Mn23C6 (manganese carbide) (Fm-3m, cubic), (111)-oriented surface / r²SCAN / E_surf 1.77 J/m²